DFT results

According to PBEsol+D3(BJ), the (110) face of cubic CsKSiH₆ [F4̄3m, no. 216] (5.7 Å thin film) has an ionization energy of 3.89 eV.
According to BEEF-vdW, a neutral gallium vacancy (site 1 of 3) in tetragonal Ca₂Au₃Ga₄Al [P4̄m2, no. 115] (supercell of 30 atoms) has a density of states within about 0.4 eV of the Fermi level of 0.420 states/eV per atom.